[r2SCAN meta-GGA] a-Ga-Zn-O (cation ratio Ga:Zn = 1:5), Zn atom (bonded to 4 O; to 3 O without the defect; 3.49 Å from the defect) at an O vacancy (charge 0; the missing O was bonded to 2 Ga and 1 Zn; nearest metals Ga at 1.6 Å, Ga at 1.8 Å, Zn at 2.5 Å, Zn at 3.0 Å and Zn at 3.4 Å) (remark: not checked against measurements; a learned potential made the glass; with the core hole its sign may differ): initial-state Zn 1s binding-energy shift (relative to its element's mean in the defect-free film) = 0.72 eV, initial-state Zn 1s binding-energy shift (relative to the same atom without the defect) = 0.04 eV
[r2SCAN meta-GGA] a-In–Ga–Zn–O with cation ratio In:Ga:Zn = 2:1:1, Zn atom (bonded to 4 O; 3.49 Å from the defect) at interstitial H (charge -1; as H on metal; nearest metals In at 1.8 Å, In at 2.7 Å, Zn at 2.8 Å, Zn at 2.9 Å and Zn at 3.5 Å) (remark: not checked against measurements; a learned potential made the glass; usually not the lowest form at this charge; without the cell's charged background, about 0.2 eV higher per unit of positive charge; with the core hole its sign may differ): initial-state Zn 1s binding-energy shift (relative to its element's mean in the defect-free film) = -0.31 eV, initial-state Zn 1s binding-energy shift (relative to the same atom without the defect) = -0.57 eV